DFT results

When wurtzite Zn0.67Mg0.33O with substitutional Na on 4.17% of cations, charge-compensated by O vacancies on 2.08% of the O sublattice (stress-free, one quasi-random Zn30Mg16Na2O47 cell) is calculated with r2SCAN+rVV10, the average Bader charge of Zn is 1.27 e, the average Bader charge of Mg is 1.73 e, the average Bader charge of Na is 0.85 e and the average Bader charge of O is -1.44 e.
We ran r2SCAN+rVV10 on wurtzite ZnO alloyed with Li and In at 4.17% and 4.17% of the cation sites, respectively (stress-free, one quasi-random Zn44Li2In2O48 cell) and found that its average Bader charge of Zn is 1.29 e, its average Bader charge of Li is 0.89 e, its average Bader charge of In is 1.83 e and its average Bader charge of O is -1.29 e.
We ran r2SCAN+rVV10 on wurtzite Zn0.67Mg0.33O with Y on 12.5% of the cation sites and compensating vacancies on 6.25% of the cation sites (stress-free, one quasi-random Zn23Mg16Y6O48 cell) and found that its average Bader charge of Zn is 1.27 e, its average Bader charge of Mg is 1.74 e, its average Bader charge of Y is 2.18 e and its average Bader charge of O is -1.46 e.
When layered hexagonal ZnO alloyed with Mg (33.3% of the cation sublattice), flat layers imposed (clamped to the wurtzite phase's (0001) plane at -3% biaxial strain, one quasi-random Zn32Mg16O48 cell) is calculated with r2SCAN+rVV10, the average Bader charge of Zn is 1.25 e, the average Bader charge of Mg is 1.74 e and the average Bader charge of O is -1.41 e.
We ran r2SCAN+rVV10 on Hf0.5Zr0.5O2 with the monoclinic P21/c structure, Zn acceptors on 9.38% of the cation sublattice, O-site vacancies (4.69%) providing charge compensation (stress-free, one quasi-random Zr15Hf14Zn3O61 cell) and found that its average Bader charge of Zn is 1.37 e, its average Bader charge of Hf is 2.71 e, its average Bader charge of Zr is 2.68 e and its average Bader charge of O is -1.35 e.
We ran r2SCAN+rVV10 on Hf0.5Zr0.5O2 with the monoclinic P21/c structure, Zn acceptors on 6.25% of the cation sublattice, O-site vacancies (3.12%) providing charge compensation (stress-free, one quasi-random Hf15Zr15Zn2O62 cell) and found that its average Bader charge of Zn is 1.37 e, its average Bader charge of Hf is 2.72 e, its average Bader charge of Zr is 2.68 e and its average Bader charge of O is -1.35 e.
We ran r2SCAN+rVV10 on lithium and gallium co-doped ZnO, hexagonal BN-like polymorph with planarity enforced, 4.17% and 4.17% of cation sites respectively (stress-free, one quasi-random Zn44Li2Ga2O48 cell) and found that its average Bader charge of Zn is 1.31 e, its average Bader charge of Li is 0.90 e, its average Bader charge of Ga is 1.94 e and its average Bader charge of O is -1.32 e.
When the tetragonal (P42/nmc) phase of ZrO2 doped with Zn on 3.12% of cation sites, with 1.56% of the O sites vacant for charge compensation (clamped to the polar phase's (111) plane at +2% biaxial strain, in its own lowest orientation, one quasi-random Zr31ZnO63 cell) is calculated with r2SCAN+rVV10 (remark: the tetragonal cell is distorted, and is tetragonal only on average), the average Bader charge of Zn is 1.35 e, the average Bader charge of Zr is 2.69 e and the average Bader charge of O is -1.35 e.
We ran r2SCAN+rVV10 on layered hexagonal (held flat) Zn0.67Mg0.33O with Be on 16.7% of the cation sites (stress-free, one quasi-random Zn24Mg16Be8O48 cell) and found that its average Bader charge of Zn is 1.29 e, its average Bader charge of Mg is 1.74 e, its average Bader charge of Be is 1.77 e and its average Bader charge of O is -1.52 e.
We ran r2SCAN+rVV10 on wurtzite ZnO alloyed with Li and Sc at 4.17% and 4.17% of the cation sites, respectively (stress-free, one quasi-random Zn44Li2Sc2O48 cell) and found that its average Bader charge of Zn is 1.29 e, its average Bader charge of Li is 0.89 e, its average Bader charge of Sc is 2.02 e and its average Bader charge of O is -1.30 e.
We ran r2SCAN+rVV10 on wurtzite ZnO alloyed with Li and B at 4.17% and 4.17% of the cation sites, respectively (stress-free, one quasi-random Zn44Li2B2O48 cell) and found that its average Bader charge of Zn is 1.29 e, its average Bader charge of Li is 0.89 e, its average Bader charge of B is 2.42 e and its average Bader charge of O is -1.32 e.
When the polar Pca2₁ phase of Hf0.5Zr0.5O2 with 3.12 cat.% Zn and compensating vacancies on 1.56% of O sites ((001) film at -2% biaxial strain, one quasi-random Zr16Hf15ZnO63 cell) is calculated with r2SCAN+rVV10, the average Bader charge of Zn is 1.37 e, the average Bader charge of Hf is 2.72 e, the average Bader charge of Zr is 2.68 e and the average Bader charge of O is -1.35 e.
When zinc blende ZnO doped with 25% Mg on the cation sites (stress-free, one quasi-random Zn36Mg12O48 cell) is calculated with r2SCAN+rVV10, the average Bader charge of Zn is 1.27 e, the average Bader charge of Mg is 1.73 e and the average Bader charge of O is -1.39 e.
When cubic zinc-blende ZnO with In substituted on 4.17% of the cation sites and 2.08% of the cation sites left vacant for charge compensation (stress-free, one quasi-random Zn45In2O48 cell) is calculated with r2SCAN+rVV10, the average Bader charge of Zn is 1.28 e, the average Bader charge of In is 1.83 e and the average Bader charge of O is -1.28 e.
When zinc blende ZnO doped with 58.3% Mg on the cation sites (stress-free, one quasi-random Mg28Zn20O48 cell) is calculated with r2SCAN+rVV10, the average Bader charge of Zn is 1.25 e, the average Bader charge of Mg is 1.73 e and the average Bader charge of O is -1.53 e.
We ran r2SCAN+rVV10 on wurtzite-structure ZnO with 8.33% of its cation sites occupied by Mn (stress-free, one quasi-random Zn44Mn4O48 cell) and found that its average Bader charge of Zn is 1.29 e, its average Bader charge of Mn is 1.43 e and its average Bader charge of O is -1.30 e.